According to DD-PBE0 on HSE06 geometries, the carbon-carbon pair (C_O–C_O) in HfZrO4 (Pc) (polar orthorhombic phase, Hf and Zr in alternate (001) planes, charge +1, spin 1/2, on the O site with 2 Hf and 2 Zr at a mean 2.19 Å and the O site with 2 Hf and 2 Zr at a mean 2.19 Å, about C1 symmetry, nucleus: Hf with 6 O at 2.03 to 2.26 Å and 1 C at 2.43 Å, 2.43 Å from the atom with the most spin) (remark: this charge is never the stable one) has a net spin on the atom (in its Voronoi cell) of 0.006 electrons.

At the r2SCAN with a full core hole level, an O atom (neighbours Zn at 1.92 Å (which has 4 O), Zn at 2.06 Å (4 O), In at 2.13 Å (5 O), In at 2.37 Å (6 O); 2.03 Å from the defect) at an O vacancy (charge +2; the missing O was bonded to 1 In and 3 Zn; nearest metals Zn at 2.2 Å, In at 2.2 Å, Zn at 2.3 Å, Zn at 2.3 Å and In at 2.8 Å) in amorphous phase of In-Ga-Zn-O with 5:1:3 cation stoichiometry (remark: such values missed their lab check; a learned potential made the glass) shows a shift of the onset of the O K-edge absorption (relative to the same atom without the defect) of 0.44 eV and a shift of the centroid of the O K-edge absorption (relative to the same atom without the defect) of 0.27 eV.

According to HSE06, a bismuth atom occupying a magnesium lattice site (Bi_Mg) in normal spinel MgAl2O4 has a lowest stable charge of -1 e.

According to r2SCAN, an O atom (bonded to 3 In and 1 Zn; 3.03 Å from the defect) at an O vacancy holding two H (charge 0; as two H on metals; the missing O was bonded to 3 In and 1 Zn; nearest metals In at 2.1 Å, In at 2.1 Å, Zn at 2.3 Å, In at 2.5 Å and Zn at 2.9 Å) in amorphous phase of In-Ga-Zn-O with 3:1:1 cation stoichiometry (remark: such values missed their lab check; a learned potential made the glass) has a quadrupole coupling C_Q of ¹⁷O of 2.63 MHz and a field-gradient asymmetry η of 0.36.

According to PBEsol, an isolated Al adatom on Rh(111) under 1.5% biaxial compressive strain (remark: not checked against measurements) has a hopping diffusion barrier in the easiest direction of 0.181 eV.

At the one-shot HSE06 on r2SCAN+rVV10 orbitals and geometries level, a freestanding (001)-oriented monoclinic HfO2 (P21/c) thin film with a thickness of 6 cation layers (2 × 1 lateral supercell, no passivation, Sm_Hf ×2 and V_O ×1 per 53 Å² cell, dopants in the outermost cation plane) (remark: not checked against measurements; includes a lasting rearrangement of the host; the k-mesh can miss a band edge; 4f levels left out) shows an ionisation energy (face near the dopants) of 6.78 eV, an ionisation energy (far face) of 8.16 eV, an electron affinity (face near the dopants) of 1.80 eV, an electron affinity (far face) of 3.18 eV and a calculated band gap (counting any surface states) of 4.98 eV.

According to ωB97M-V/SMD//B3LYP-D4, the first transition state in the aqueous cleavage of the Si-O bond of SiF3-OH by H3PO4 (3 further explicit waters, etchant at 1 mol/L, associative path; at this point: Si-O forms) has a Si-O Wiberg bond order (forming bond) of 0.23.

At the r2SCAN+rVV10//rev-vdW-DF2 level, the reaction Al(C2H5)(dmap)* → Al(C2H5)* + dmap* on Al/Cu-terminated η2-CuAl(001) (axes b < c < a) (dmap: 1-dimethylamino-2-propoxide) (remark: this method puts whole depositions too far uphill) shows a reaction energy (each species adsorbed separately) of 0.58 eV.